formula, space group, system, theory, remark, result
Pd3Pt2Ag3, Amm2, -, HSE, doubtful: it includes the strain energy of another functional's geometry, E_form -0.08 eV per atom
RbKSe5(010) slab, "Cm, monoclinic", 12.6-Å-thick slab, HSE, -, surface energy per unit area 0.20 J/m2
Mg3Y3Ir2Au(10-10) slab, "P-62m, hexagonal", 12.7-Å-thick slab, HSE, -, WF 2.88 eV
V6RhCo, "Pm-3, cubic", "neutral Co vacancy defect, 32-atom host supercell", r²SCAN, -, density of electronic states g(E) within roughly 0.4 eV on either side of the Fermi level 1.001 states/eV per atom
MgCdZn6O8, P3m1, "neutral Cd-on-Zn antisite (site 2 of 2), 32-atom cell, from the pure elements", HSE, doubtful: it includes the strain energy of another functional's geometry, formation enthalpy 1.45 eV
ordered LaGa0.5Al3.5, "P-4m2, tetragonal", -, GGA-PBEsol, -, unit cell dimension a 4.316 angstrom; unit-cell edge length c 11.09 angstrom
In2GaAl2As5, I-4m2, "Zn substituting for Al, 1 in 6", GGA-PBEsol, doubtful: it relaxed to a cell whose proportions differ from the given one's by over 8%, substitutional energy 1.07 eV
CsBH4(001) slab, "F-43m, cubic", 3.6-Å-thick slab, r²SCAN+D3(BJ), -, valence band maximum below the vacuum level 6.56 eV
Sr2MnSi2O7, "P-421m, tetragonal", -, r²SCAN+rVV10, -, max. atomic spin moment ms 4.212 μ_B
Mg2Zn3Ga4(110) slab, "Fmmm, orthorhombic", 4.4-Å-thick slab, HISS, -, calculated band gap 0.00 eV
CaLaGaSi, "Amm2, orthorhombic", "neutral Si interstitial, 28-atom host supercell", HSE, -, density of electronic states g(E) within roughly 0.4 eV on either side of the Fermi level 0.331 states/eV per atom
CaPb4S5(001) slab, "Immm, orthorhombic", 10.4-Å-thick slab, LAK, doubtful: it includes the strain energy of another functional's geometry, surface energy per unit area 0.61 J/m2
Bi2O2BrI, P4mm, "sheet, 1 layer", DFT-LDA, doubtful, electron affinity 5.17 eV
Ni3Sn4, R-3m, "(10-11) surface, 10.5 Å film", GGA-PBEsol, -, density of electronic states g(E) within roughly 0.2 eV on either side of the Fermi level 0.547 states/eV per atom
CuGaAl, P4/nmm, "(100) surface, 22.4 Å film", BEEF-vdW, -, WF 4.65 eV
Sr2H2BrI, "P4mm, tetragonal", "Se substitutional on I, 1 of 8 replaced", GGA-PBEsol, -, total spin magnetic moment of the cell 1 μ_B; max. atomic spin moment ms 0.476 μ_B
SrNb7O9, "P4/mmm, tetragonal", "neutral Nb vacancy defect (site 1 of 3), 34-atom cell, chemical potentials of the pure elements", MACE-MPA-0 (machine-learned potential), -, formation enthalpy 1.69 eV
BaIr2O6, "P-31m, trigonal", "neutral Ir vacancy defect, 27-atom host supercell", r²SCAN, -, density of electronic states g(E) within roughly 0.4 eV on either side of the Fermi level 0.555 states/eV per atom
ZrW2MoN2, "P4mm, tetragonal", -, optB86b-vdW, -, density of electronic states g(E) within roughly 0.4 eV on either side of the Fermi level 0.627 states/eV per atom
CaLa2Zn, "P4mm, tetragonal", -, GGA-PBEsol, -, C13 18.36 GPa; C33 43.60 GPa; C44 25.37 GPa; Poisson's ratio (Voigt–Reuss–Hill average) 0.214; aggregate compressional wave velocity VP 3.248 km/s; polycrystalline shear wave velocity 1.960 km/s
HfZr2PdNiCuAl3, "Pm, monoclinic", -, rVV10, doubtful: it includes the strain energy of another functional's geometry, E_form -0.58 eV per atom
Rh6Zn5B(010) slab, "Immm, orthorhombic", 8.9-Å-thick slab, HSE, -, WF 4.18 eV
Bi2Pd, Pa-3, "neutral Pd-on-Bi antisite, 24-atom cell, Bi-rich", HSE, doubtful: it includes the strain energy of another functional's geometry, formation enthalpy 1.61 eV
Y2PbTe4, "P-1, triclinic", "neutral H interstitial, 35-atom cell, chemical potentials of the pure elements", MACE-MPA-0+D3(BJ) (machine-learned potential), -, formation enthalpy 0.64 eV